First-principles data

| Compound | Space group | Functional | Volume [Å³/atom] |
|---|---|---|---|
| NbSe₈Ta₃ | R-3m | rVV10 | 23.2 |